Simulation summary

Mn2TiO6 (P1); PBEsol+U, of the electrons alone, at long wavelengths; refractive index: 2.898; birefringence: 0.551
ScC2O4N2H4F (P4/n); HSE06, of the electrons alone, at long wavelengths; refractive index: 1.520; birefringence: 0.201